formula & system & method & remark & net atomic charge of Al from Bader analysis of the ground state [e] \\
\hline
metal-insulator-metal stack (amorphous HfO2, Ti3AlC(001) electrodes) & Al atom (bonded to 1 O at 1.85 Å and 6 Ti at 2.73 to 2.85 Å; bonded to the added O; 0.3 Å into the electrode from the electrode's outer plane) at interstitial O (1.2 Å outside the electrode's outer plane) in a stack & r2SCAN & one small model of the interface; includes a wider rearrangement of the stack; the stack's own moments are left out & -0.38 \\